Simulation summary

FeB (Cmcm), +0.5% uniaxial strain along [010] by TPSS => net spin moment 0.73 Bohr magnetons per atom [lab value: unstrained FeB (FeB type, Pnma): saturation moment per atom = 0.56 μB (bulk magnetic measurements)]
PdNi2AuIn2 intermetallic (No. 65) by TPSS (remark: doubtful: it includes the strain energy of another functional's geometry) => formation energy -0.06 eV/atom
Pb4MnSe2Te3 (I4mm), +2.4% biaxial strain in the (001) plane, other dimensions held by r2SCAN (remark: not the ground state) => maximum atom-resolved spin moment 4.592 Bohr magnetons, strain-induced change in total energy 12.12 meV atom⁻¹, mean biaxial stress (tension positive) 2.422 GPa
manganese iron magnesium nitride MnFe2MgN (No. 123), (001) plane strained biaxially by +2% by PBEsol => net spin moment 0.86 Bohr magnetons per atom